{"compound": "Ru₃Nb", "space_group": "I4/mmm", "system": "-1.2% axial strain in the [001] direction", "method": "DFT (LDA)", "calculated band gap [eV]": 0.00, "observed": "unstrained Ru3Nb (phase not stated): band gap = 0 eV (a metal, no gap)"}
{"compound": "AlIn₃N₃P", "space_group": "P3m1", "method": "HSEsol", "calculated band gap [eV]": 0.00}
{"compound": "Pd2Cu2Sn", "space_group": "C2/m", "system": "+3% biaxial strain in the (001) plane", "method": "MS-B86bl", "calculated band gap [eV]": 0.00}
{"compound": "Y2PdAg", "space_group": "Fm-3m", "method": "HSEsol", "calculated band gap [eV]": 0.00}
{"compound": "CaBeAsH", "space_group": "P3m1", "method": "PBEsol+D3(BJ)", "calculated band gap [eV]": 1.02}
{"compound": "Li₃AsSSe₃", "space_group": "Amm2", "system": "Cm chemical order, 42% hetero-pairs", "method": "mBEEF", "calculated band gap [eV]": 0.00}
{"compound": "Mo₅Al", "space_group": "Cmmm", "system": "+1.5% equibiaxial strain in (010)", "method": "HSEsol", "calculated band gap [eV]": 0.00}
{"compound": "C₂₀H₁₇N₃O₃", "space_group": "P1", "method": "CAM-B3LYP", "calculated band gap [eV]": 6.90}
{"compound": "In₄Y₂O₉", "space_group": "Cm", "system": "-1% equibiaxial strain in (001)", "method": "DFT-HSE06", "calculated band gap [eV]": 3.17}
{"compound": "ordered Mg₀.₄Hg₀.₄Zn₀.₂Te", "space_group": "I4̄m2", "method": "DFT-HSE06", "calculated band gap [eV]": 1.29}
{"compound": "Al₂IrCoBe₈", "space_group": "P4̄m2", "system": "-1% axial strain in the [100] direction", "method": "DFT-HSE06", "remark": "doubtful: the k-points may have missed a band edge, or a crossing of bands", "calculated band gap [eV]": 0.70}
{"compound": "D022 Al₃V", "system": "+2% (110) biaxial strain, out-of-plane dimension fixed", "method": "HSEsol", "calculated band gap [eV]": 0.00}